## HfWCN (P31m)
optB86b-vdW results
density of states within about 0.4 eV of the Fermi level: 0.371 states/eV per atom

## (0 1 0)-oriented Rh2O3(II)-type In2O3 surface, 5.6 Å film
MACE-MPA-0+D3(BJ) (machine-learned potential) results
surface energy: 1.52 J/m2

## orthorhombic PbO (Pmn21, No. 31), free-standing 2D crystal, 1 layer
LDA results
ionization energy: 5.01 eV

## orthorhombic Ge2N2O (Cmc21, No. 36)
HSE06@PBE results
computed smallest direct gap: 4.123 eV

## tetragonal CdZnSe2 (P-4m2, No. 115)
LDA (VWN) results
remark: doubtful: it includes the strain energy of another functional's geometry
energy of mixing from ZnSe and CdSe in the P4/nmm structure: 58.31 meV/atom

## (1 0 0)-oriented monoclinic CuAuHf4 surface (C2/m, No. 12), 11.4 Å film
revPBE results
computed band gap: 0.00 eV

## W2Mo (Fmmm), (010) surface, 6.7 Å film
PBE results
remark: doubtful: it includes the strain energy of another functional's geometry
surface energy: 3.19 J/m2

## orthorhombic CoSBr (Pmmn, No. 59)
PET-OMat-S (machine-learned potential) results
remark: doubtful: it includes the strain energy of another functional's geometry
formation energy: -0.47 eV/atom